Simulation summary

N2 adsorbed on the (111) face of iridium after preadsorption of 1.9 C5H4CH3 groups per nm², surface cell area 1.61 nm²; optB88-vdW//rev-vdW-DF2 (remark: the same calculation in rev-vdW-DF2 missed its lab check on clean surfaces; the clean surface's cell may differ in width); ΔE_ads relative to the clean surface (positive = weaker adsorption): 0.03 eV
CH3OH adsorbed on Ru(0001) precovered with 1.3 dmpd per nm², 1.59 nm² cell, dmpd: 2,4-dimethylpentadienyl; rev-vdW-DF2 (remark: this method missed its lab check on clean surfaces; the clean surface's cell may differ in width); ΔE_ads relative to the clean surface (positive = weaker adsorption): 0.13 eV